First-principles data

Calculations on the sublimation 1/2 In2(mmp)2(Me)4(s) → InC7H17O2(g) (molecular crystal, space group P21/c, 2 formula units per primitive cell) with rev-vdW-DF2 (remark: this method missed its lab check on differences between like compounds; this functional's sublimation energies depend on the pseudopotentials) yield a solid-to-gas enthalpy change at 298 K of 137.5 kJ/mol.
With rev-vdW-DF2, we obtain for solid Cu(C14H28N3OS)2 (C14H28N3OS has SMILES CC(C)N(C(=O)N=C([S-])N(C(C)C)C(C)C)C(C)C) (molecular crystal, space group P-1, 1 formula unit per primitive cell) (remark: this method missed its lab check on differences between like compounds; this functional's sublimation energies depend on the pseudopotentials) a solid-to-gas enthalpy change at 298 K of 206.6 kJ/mol.